Computed values

TiZrO4 in Pc, (010) surface plane, 14.9 Å thick layer by HSE06 → CBM depth below vacuum 3.50 eV
Pb2TiSnO6 in Amm2, neutral O vacancy (site 2 of 5), 30-atom cell by WC → calculated widest band gap in the vicinity of the Fermi level 1.991 eV, calculated electronic gap between occupied and empty levels 1.991 eV
AlZr2 in I4/mcm, (101) surface plane, 16.9 Å thick layer by LDA → DOS near E_F (about ±0.2 eV) 1.147 states/eV per atom
rock-salt VC in Fm-3m, (001) surface plane, 16.5 Å thick layer by PBEsol → workfunction 4.31 eV [expt.: VC (Fm-3m): work function 3.85 eV (298 K)]